Simulation summary

* Au1 Ni2 Zn1(100) slab in I-4m2, 5.6 Å film: DFT-PBEsol surface energy 1.9 J/m²
* Pd3 Ru3 Ta2 in Pmmm: DFT (LDA) density of states within about 0.4 eV of the Fermi level 0.748 states/eV per atom